Task: estimate the result of a mean-field microkinetic model on optB88-vdW//rev-vdW-DF2 (worse than guessing on published processes) for thermal ALD of Rh on Rh(100) from [RhCl(PF3)2]2, then N2H4 (doses: 10 Pa for 2 s then 100 Pa for 10 s, with 5 s purges) (remark: this model missed its lab check; self-limited growth; not yet steady).
Answer: net Rh growth per cycle at 300 °C 1.5 atoms/nm²

Task: estimate the harmonic transition-state theory on RPBE//rev-vdW-DF2 result for the dissociation of HCO* into CO* and H* on the Si-terminated HfSi(210) surface (lattice parameters b < c < a).
Answer: log10 of the forward rate constant in s⁻¹ at 200 °C 7.7, log10 of the forward rate constant in s⁻¹ at 300 °C 8.7, log10 of the forward rate constant in s⁻¹ at 400 °C 9.5 and log₁₀(k_−1/s⁻¹), reverse step, per site with θ = 1 for each reacting adsorbate, T = 300 °C 9.6

Task: estimate the r2SCAN on r2SCAN+rVV10 geometries result for a C atom (in C4H10Al; bonded to 3 H and C; C-C 1.54 Å) of the adsorbed product of the step O-H* + AlEt3 → O-AlEt2* + C2H6 on amorphous Ta2O5 with 4.7 OH per nm² (coverage 0.79 per nm²) (remark: one small patch, and a learned potential made the glass; the surface is metastable, as it has a lower form; the product may have lower forms).
Answer: initial-state Bader charge of C (no core hole) 0.05 e, final-state Bader charge of C, including the core-hole charge -1.06 e and ΔN_Bader of the adsorbate (core-hole state minus ground state, overestimates charge transfer) 0.08

Task: estimate the TASK result for As_Ga in the vicinity of the Al2O3/GaAs(001) (As-terminated) interface (8.1 Å into the GaAs from interface 2, the lower As-terminated (001) face of GaAs against Al2O3, at a site bonded to 4 As) (remark: one site in one model; the same calculation in HSE06 missed its lab check).
Answer: effective electron correlation energy, U_eff, of the defect in charge state +1 0.40 eV

Task: estimate the HSE06 result for a Mg–S defect pair (Mg_Hf–S_O) in baddeleyite-type HfO2 (charge -1, spin 1/2, on the O site with 3 Hf at a mean 2.08 Å, about C1 symmetry, nucleus: S with 1 O at 2.31 Å, 1 Mg at 2.36 Å and 3 Hf at 2.47 to 2.88 Å, part of the defect and with the most spin) (remark: this charge is never the stable one).
Answer: quadrupole coupling constant (QCC) eQV_zz/h for sulfur-33 -33.8 MHz, η_EFG 0.16, local spin population from Voronoi analysis 0.489 electrons, s-orbital spin population in the atom's PAW sphere 0.020 electrons, p-orbital spin population in the atom's PAW sphere 0.311 electrons and atomic d spin population ρ_d (PAW sphere) 0.006 electrons

Task: estimate the r2SCAN result for an extra Ir atom in amorphous WO3 (charge +1, mean over cells' lowest sites) (remark: a learned potential made the glass; charge or spin leaves the guest in some cells; an electronic state is unsure).
Answer: Bader partial charge of iridium 1.43 e and total magnetic moment 0.0 μB

Task: estimate the ωB97X-D3(BJ) result for the TiF4 + In(CH3)3 → Ti(CH3)F3 + In(CH3)2F ligand-exchange transition state in the gas phase (singlet path).
Answer: r(Ti–F) for the bond being broken 1.92 Å, Mayer bond order for the Ti-F bond being cleaved 0.57, r(In–C) for the bond being broken 2.38 Å, Mayer bond order for the In-C bond being cleaved 0.36, forming Ti–C bond length 2.32 Å and Mayer bond order of the developing titanium–carbon bond 0.69

Task: estimate the RPBE//rev-vdW-DF2 result for the reaction Si3H8* + Cl* → SiH3SiH2SiH2* + HCl* on Si-terminated NbSi2(10-12) precovered with 9.1 Cl per nm² (1.53 nm² cell) (remark: the layer has a lower arrangement that the search missed; the barrier may be too high, as the path starts above the reactants' lowest state; the surface itself rearranges; the search may have missed a lower arrangement of the layer; may include a further rebuilding of the surface; it binds differently on the clean surface).
Answer: transition-state energy relative to that on the clean surface, both referenced to the gas phase 2.24 eV

Task: estimate the r2SCAN result for an O atom (bonded to 2 In and 1 Ga; 3.11 Å from the defect) at an O vacancy with one H 2.4 Å away (charge -1; as H on metal; the missing O was bonded to 1 Ga and 2 Zn; the metals nearest to the vacant site are Zn at 1.5 Å, Ga at 1.6 Å, Zn at 1.6 Å, Zn at 3.5 Å and Ga at 3.6 Å) in amorphous InGaZnO4 of low density (5.24 g/cm³) (remark: such values missed their lab check; a learned potential made the glass; metals trap two of the electrons, and in HSE06 such forms are almost never as stable as charge +1).
Answer: ¹⁷O C_Q 4.31 MHz and quadrupolar asymmetry 0.87

Q: What does LAK ΔSCF on r2SCAN geometries give for a Zn atom (with a share of the trapped electrons; neighbours O at 2.08 and 2.21 Å; H at 1.69 Å; nearest metal Ga at 2.52 Å; 1.36 Å from the defect) at an O vacancy holding one H (charge -1; as H on metal; the missing O was bonded to 1 Ga and 2 Zn; nearest metals Zn at 1.4 Å, Ga at 1.6 Å, Zn at 2.3 Å, Zn at 3.2 Å and Zn at 3.3 Å) in amorphous gallium-zinc oxide (1:2 Ga:Zn) (remark: not checked against measurements; a learned potential made the glass; metals trap two of the electrons, and in HSE06 such forms are almost never as stable as charge +1; without the cell's charged background, about 0.2 eV higher per unit of positive charge)?
A: The ΔE_B(Zn 2p) with respect to the pristine-film Zn average is 0.21 eV.

Task: estimate the LAK with a full core hole on r2SCAN geometries result for an O atom (neighbours Ga at 1.89 Å (which has 5 O), In at 2.11 Å (5 O), In at 2.27 Å (6 O), In at 2.40 Å (6 O)) in amorphous indium-gallium oxide (2:1 In:Ga) (defect-free, quenched sample 8, 1 eV broadening, energy scale calibrated to ZnO's measured peak) (remark: not checked against measurements; a learned potential made the glass).
Answer: O K-edge XAS peak cross-section (1st of 3 peaks) 1.02 Mb, σ_abs at O K-edge peak 2 of 3 0.73 Mb and peak absorption cross section σ_peak at the oxygen K edge (3rd peak out of 3) 0.62 Mb

Q: What does ωB97M-V/SMD//B3LYP-D4 give for Ge–Si bond cleavage in Ge(SiH3)2(OH)-SiH3 (a cluster model of SiGe) by NH2O⁻ in aqueous solution (3 further explicit waters, etchant at 1 mol/L, associative path) (remark: this method missed its lab check)?
A: The electronic energy of the pre-reaction complex with respect to the separated reactants is -58.7 kJ/mol, the relative electronic energy of TS1 (Ge–O formation and H transfer, separated reactants set to zero) is -35.8 kJ/mol, the ΔE_elec of the first intermediate (adduct) vs. separated reactants is -52.6 kJ/mol, the electronic energy change from the isolated reactants to the second intermediate (bond cleaved, center bearing a new group) is 10.9 kJ/mol, the electronic energy of TS3 (H transfer) relative to the separated reactants is 37.4 kJ/mol and the electronic energy of the product complex relative to the isolated reactants is -57.3 kJ/mol.

Task: estimate the PBEsol on r2SCAN geometries result for Cd at an interstitial site (Cd_i) in vanadium nitride (VN) (P-6m2) (remark: not checked against measurements; a structure wasn't relaxed in its final electronic state; it pushes an atom of V off its site).
Answer: E_sol(Cd) vs. bulk Cd 15.87 eV

Task: estimate the r2SCAN result for O vacancy in the vicinity of the a-SiO2/a-Al2O3 interface (6.1 Å into the amorphous SiO2 from interface 1, total charge +1, reaction: among the atoms of Si-H-Si, a step that breaks Si-H and forms O-H) (remark: one path at one site in one model; may include a change elsewhere in the stack; not checked against measurements).
Answer: reaction energy ΔE_r (E_FS − E_IS) 2.19 eV

Task: estimate the r2SCAN ΔSCF on r2SCAN+rVV10 geometries result for a surface Al atom (bonded to F and 3 N; 1.8 Å below the adsorbate-free surface's top heavy atom) beside reacted ZnEt2 (split into C2H5Zn (on F) and C2H5 (on Al)) on AlN(0001) slab with three F adatoms per four first-layer Al atoms (coverage 1.00 per nm²) (remark: its lab check passed, but had no case like this; the slab has an unscreened polarization field; other products may be lower).
Answer: ΔBE_final(Al 2p3/2) vs. substrate peak 0.31 eV

Q: What does transition-state theory with Eckart tunneling on PBE0-D3(BJ)//ωB97X-D3(BJ) give for the gas-phase abstraction Al(C2H5)3 + O → Al(CH3CH)(C2H5)2 + OH (remark: in ωB97M-V at 300 °C it's limited by collisions, so only an upper bound; overstated, as the saddle lies below the reactants; the pair may be trapped as a complex)?
A: The log₁₀[k_∞(100 °C)/(cm³ molec⁻¹ s⁻¹)] is -9.2, the log₁₀[k_∞(200 °C)/(cm³ molec⁻¹ s⁻¹)] is -9.2, the log₁₀[k_∞(300 °C)/(cm³ molec⁻¹ s⁻¹)] is -9.1 and the log₁₀[k_∞(400 °C)/(cm³ molec⁻¹ s⁻¹)] is -9.1.

Task: estimate the HSE06 on r2SCAN geometries result for an O atom (bonded to 2 In and 2 Ga at 1.92 to 2.30 Å) in amorphous In-Ga-Zn oxide (In:Ga:Zn = 3:2:1) (defect-free, quenched sample 5) (remark: such values missed their lab check; a learned potential made the glass).
Answer: ¹⁷O C_Q -1.41 MHz

Q: What does r2SCAN+rVV10 give for the band of the bend of OH bonded to two Al (the highest in wavenumber of 3 such; 2 modes per cell) at the reacting site before the step O-H* + HfCl4 → O-HfCl3* + HCl on amorphous Al2O3 with 7.2 OH/nm² (1.1 nm² cell) (remark: such values missed their lab check in r2SCAN+rVV10; one small patch, and a learned potential made the glass; other bonds also changed, which the equation doesn't show)?
A: The harmonic vibrational frequency of the band's lowest mode is 1069 cm-1, the position of the band's highest-lying mode in the harmonic approximation is 1098 cm-1, the harmonic vibrational frequency for an electric field normal to the surface is 1097 cm-1 and the harmonic frequency for in-plane polarization is 1088 cm-1.

Q: What does HSE06 give for an Zn-for-Sn substitution with an adjacent S vacancy in isolated monolayer 1T-SnS2 (remark: not checked against measurements)?
A: The binding energy of the complex (> 0 is attractive) for neutral pair from neutral constituents is 2.24 eV.

Q: What does r2SCAN+rVV10 give for the etch step *TaO + *F → TaOF(g) (the Ta is an adatom, and takes F from the terrace) on Ta(110) with 0.8 F per nm² on its terrace (1.23 nm² cell) (remark: not checked against measurements)?
A: The reaction energy to the separated products is 5.67 eV, the ΔE to the adsorbed final state, prior to desorption is -0.35 eV, the desorption energy of the volatile product is 6.02 eV, the ΔE_r to the lowest-energy adsorbed product found is -0.48 eV and the negative of the adsorption energy of the gaseous product in its most stable adsorbed form found is 6.16 eV.

Task: estimate the r2SCAN result for a pair of substitutional Cu and S atoms on the Mo sublattice of Mo (Im-3m) (108-site supercell) (remark: not checked against measurements; only an order of magnitude, with no vibrational entropy).
Answer: common logarithm of the equilibrium pair formation constant at 100 °C (pairs over the product of unbound solutes, each normalised per host atom, at infinite dilution) 3.7 and common logarithm of the equilibrium pair formation constant at 400 °C (pairs over the product of unbound solutes, each normalised per host atom, at infinite dilution) 2.1

Task: estimate the r2SCAN+rVV10 result for the etch step (*N)2(*NH)Si(CH3) + HF(g) + H2O(g) → (*N)2(*NH)SiF + CH4(g) + H2O(g) (HF replacing CH3, with H2O as the proton's relay) on (0001) face of beta-Si3N4 carrying 6.0 NH2 and 6.0 NH groups per square nanometer (1.50 nm² cell) (remark: a proton is already shared or passed in the adsorbed state).
Answer: ZPE correction to E_a (adsorbed state → TS) -0.17 eV and ΔZPE for co-adsorption of both molecules prior to reaction 0.18 eV

Task: estimate the r2SCAN result for Tl-substituted InP (F-43m, 3.12% Tl occupancy on the In site, 6.1×10²⁰ cm⁻³) (periodic array of neutral dopants, at the undoped r2SCAN+rVV10 lattice, no spin-orbit coupling) (remark: not checked against measurements).
Answer: doped-to-undoped conduction band velocity ratio at the filling level for one electron per dopant, corrected for supercell band folding 0.97, conduction-band spectral weight after unfolding, at the energy one electron per impurity atom would reach 97 %, thallium admixture in the conduction band at the level reached if each dopant gave one electron 5.3 % and fraction of the conduction band on the replaced host atom prior to doping, at the filling level for one electron per dopant 1.9 %

Q: What does HSE06 give for Pt replacing In (Pt_In) in indium aluminum nitride (InAl7N8) (Cm) (an ordered alloy) (remark: spin-orbit coupling matters here, and is left out; less sure for a partly filled d or f shell; the host's gap may be too narrow)?
A: The (-1/-2) charge transition level above the VBM is 3.53 eV, the (-1/-2) charge transition level below the CBM is 1.01 eV, the (-2/-3) charge transition level above the VBM is 4.14 eV and the (-2/-3) charge transition level below the CBM is 0.40 eV.